* adsorbate-free Cu(111) surface, ordered monolayer of the carboxylic acid C7HF5O2 (R-COOH → RCOO* + ½ H2, R = pentafluorophenyl), 2.6 molecules/nm², 1 per cell: rev-vdW-DF2 (remark: not checked against measurements) reaction energy per molecule (from the uncoated surface and the gas, negative if favourable) -0.82 eV, reaction energy per area (from the uncoated surface and the gas, negative if favourable) -2.1 eV/nm², work function of the uncoated surface 5.08 eV
* clean (0001) facet of α-phase Al2O3, ordered monolayer of the carboxylic acid C13H23F3O2 (R-COOH → RCOO* + H*, R = 12,12,12-trifluorododecyl, H* on a surface anion), 2.56 molecules/nm², 1 per cell: r2SCAN+rVV10 on rev-vdW-DF2 geometries (remark: not checked against measurements) reaction energy per molecule (from the uncoated surface and the gas, negative if favourable) -3.12 eV